Calculated properties

DFT-PBEsol run on MgGeN₂ (magnesium germanium nitride) (space group P3m1), (0001)-plane biaxial strain: +1.6%, cell clamped out of plane finished: mean distance to the nearest neighbour = 1.890 Å, shortest distance from Mg to its first shell of neighbours = 2.008 Å, longest distance from Mg to its first shell of neighbours = 2.167 Å
DFT-PBE run on CaC2-type barium peroxide, biaxially strained by +2.4% in the (001) plane finished: energy relative to the unstrained cell = 8.509 meV/atom, mean in-plane stress, positive in tension = 3.238 GPa
DFT-PBEsol run on YLu2B6 (space group R-3m) finished: transverse speed of sound in a polycrystal = 4.594 km/s, elastic Debye temperature = 670.0 K
DFT-PBE run on TiAl₃ (titanium trialuminide) (space group P4/mmm) finished: density of states within about 0.2 eV of the Fermi level = 0.763 states/eV per atom